Computed values

[r2SCAN] CdCoO3 (space group Pnma): heat of formation = -1.04 eV/atom
[r2SCAN] NbFe3Al6 (space group Pmm2): heat of formation = -0.22 eV/atom